{"formula": "Ca2TiMnO6", "sg": "P4/mmm", "xc": "WC", "remark": "not the ground state; doubtful", "average DOS within approximately ±0.2 eV of the Fermi level [states/eV per atom]": 0.073, "DOS spin polarization near E_F [%]": 86.97}
{"formula": "V3B2", "sg": "P4/mbm", "xc": "TPSS", "average DOS within approximately ±0.2 eV of the Fermi level [states/eV per atom]": 0.357}